Y4AsN2Se (P2/m) by DFT (PBEsol) → volume 18 Å³ per atom
Ge4Si7C (P3m1), -0.75% biaxial strain in the (0001) plane by PET-MAD-S 1.6 (machine-learned potential) → energy relative to the unstrained cell 1.345 meV/atom, mean in-plane stress, positive in tension -1.508 GPa